Calculated properties

Q: What does r2SCAN+rVV10 give for orthorhombic Na4BaCl6 (Cmcm, No. 63)?
A: The energy spacing of the two uppermost valence bands is 0.00 eV.